## Sr2RhF7 (P21/c), (102) surface, ending in 4 F over F
r2SCAN results
surface energy: 0.6 J/m²

## Cr2TiS4 (C2/m, #12), (20-1) surface, S termination above Cr
r2SCAN results
surface energy: 0.5 J/m²

## Hf2Ni3Si4 (Cmce, #64), (001) surface, a half-occupied layer of Ni termination above Si
r2SCAN results
surface energy: 2.2 J/m²

## ZrNi2Si2 (I4/mmm, #139), (001) surface, a half-occupied layer of Zr termination above Si
r2SCAN results
surface energy: 2.3 J/m²

## PbS (Cmcm, #63), (010) surface, Pb termination above S
r²SCAN+rVV10 results
surface energy: 0.2 J/m²

## NiPdTe (Pnma), (100) surface, ending in Te over Ni
r2SCAN results
surface energy: 0.8 J/m²

## HgZnTe2 (P-4m2), (001) surface, ending in half a plane of Hg over Te
r²SCAN+rVV10 results
surface energy: 0.3 J/m²

## NiCu3 (Cmmm, #65), (001) surface, a half-occupied layer of NiCu termination above 2 Cu
r2SCAN results
surface energy: 2.0 J/m²